Calculated properties

Within CCSD(T) with measured sublimation enthalpies and rev-vdW-DF2's formation energy of the solid, the reaction NiCp(NO)(g) + Si2H6(g) → NiSi2(s) + 1/3 CpH(g) + 2/3 C2H2(g) + HCN(g) + CO(g) + 10/3 H2(g) is found to have a reaction enthalpy at 298 K of -1.05 eV. Within CCSD(T) with measured sublimation enthalpies, the reaction 6 AlH3(N(CH3)3)(g) + WCl6(g) → W(s) + 6 AlCl(g) + 6 N(CH3)3(g) + 9 H2(g) is found to have a reaction enthalpy at 298 K of 3.16 eV. the reaction 1/2 [RhCl(CO)2]2(g) + 1/6 SiH4(g) → Rh(s) + 1/6 SiCl2(g) + 2 CO(g) + 2/3 HCl(g) was studied in ωB97M(2) with measured sublimation enthalpies (remark: the same calculation in ωB97M-V missed its lab check), where its reaction enthalpy at 298 K equals 1.15 eV. Within CCSD(T) with measured sublimation enthalpies, the reaction Ir(CH2CHCHCH2)Cp(g) + 10 H2O(g) → Ir(s) + CH2CHCHCH2(g) + 5 CO2(g) + 25/2 H2(g) is found to have a reaction enthalpy at 298 K of 3.52 eV. the reaction Cu(hfac)(vtms)(g) + 2 Al(CH3CH(CH2)CH3)3(g) → CuAl2(s) + vtms(g) + 19/8 CH3C(CH2)CH3(g) + 13/2 CH2CCH2(g) + 2 H2O(g) + 6 HF(g) (hfac: hexafluoroacetylacetonate, vtms: vinyltrimethylsilane, SiC5H12) was studied in CCSD(T) with measured sublimation enthalpies and rev-vdW-DF2's formation energy of the solid, where its reaction enthalpy at 298 K equals 11.64 eV. the reaction Ni(acac)2(g) + 6 Zn(C2H5)2(g) → Ni(s) + 6 Zn(g) + 15 C2H4(g) + 4 CO(g) + 7 H2(g) (acac: acetylacetonate) was studied in CCSD(T) with measured sublimation enthalpies, where its reaction enthalpy at 298 K equals 17.60 eV. Within ωB97M-V with measured sublimation enthalpies and rev-vdW-DF2's formation energy of the solid, the reaction 5 AlH3(N(CH3)3)(g) + Ni(CH2CHCH2)2(g) → NiAl3(s) + 2 AlH2(CH2CHCH2)(g) + 5 N(CH3)3(g) + 11/2 H2(g) (remark: this method missed its lab check) is found to have a reaction enthalpy at 298 K of -0.77 eV. the reaction Cu(P(CH3)3)Cp(g) + 1/2 O2(g) + NH3(g) → Cu(s) + CpH(g) + P(CH3)3(g) + 1/2 N2(g) + H2O(g) was studied in ωB97M-V with measured sublimation enthalpies (remark: this method missed its lab check), where its reaction enthalpy at 298 K equals -2.14 eV.